Computed values

BaPd4O8 in R-3m, no. 166 was studied in r²SCAN shifted to the HSE06 gap, where its refractive index at 589 nm (E ⊥ c) equals 3.02 and its refractive index at 589 nm for light polarized along c equals 2.36.